Calculated properties

(100)-oriented ordered Zr<sub>0.5</sub>Ti<sub>0.5</sub>O<sub>2</sub> surface in #4, thickness t = 9.7 Å; PBE; valence band maximum below the vacuum level 7.01 eV
(010)-oriented ordered W<sub>0.5</sub>Mo<sub>0.5</sub>GeSi surface in #38, thickness t = 9.3 Å; PBE; mean nearest-neighbour (NN) spacing 2.558 angstrom; height difference between the highest and lowest nuclei in the film 7.436 angstrom; min. internuclear distance 2.532 angstrom
(11-20)-oriented KCaCO<sub>3</sub>F surface in #187, thickness t = 12.9 Å; LDA; valence band maximum below the vacuum level 6.06 eV
Sb4Se3Te3 in Cm, sheet, 2 layers; HSE06@PBE (remark: doubtful); valence band maximum below the vacuum level 5.23 eV
ordered InSe<sub>0.25</sub>S<sub>0.75</sub> in #160; PBE+D3(BJ) (remark: doubtful); ε<sub>∞</sub> (isotropic average) 7.689; orientationally averaged refractive index in the long-wavelength limit 2.773
rhombohedral tricalcium silicate in #160, copper-on-calcium substitution (site 3 of 3), 1 of 9 replaced; revPBE+D3(BJ); net spin magnetic moment per cell 1 μ_B; largest single-site spin moment (m<sub>max</sub>) 0.519 μ_B
(110)-oriented tin(IV) selenide surface in #122, thickness t = 13.4 Å; PBE; mean nearest-neighbour (NN) spacing 2.524 angstrom; height difference between the highest and lowest nuclei in the film 13.30 angstrom; min. internuclear distance 2.358 angstrom
ReSTe in #186, isolated sheet, 1 layer thick; PBE+rVV10L (remark: doubtful); WF 3.88 eV
(10-10)-oriented AuCuIn<sub>2</sub> surface in #164, thickness t = 14.6 Å; PBEsol (remark: doubtful); density of states within about 0.2 eV of the Fermi energy 0.395 states/eV per atom
(11-20)-oriented magnesium tin nitride surface in #160, thickness t = 5.1 Å; PBE; conduction band minimum below the vacuum level 4.48 eV
2H-AgGaO2 in P63/mmc, Sn substituting for Ga, 25% Sn; PBE+D3(BJ); theoretical electronic gap between occupied and empty levels 0.000 eV
L10 titanium aluminide, indium-on-aluminum substitution, 1 of 16 replaced; LDA; density of states within about 0.4 eV of the Fermi energy 0.873 states/eV per atom